First-principles data

VN (P4/nmm, #129) was studied in GFN1-xTB (tight binding) (remark: doubtful), where its relative energy (rocksalt phase = 0) equals 0.12 meV per atom.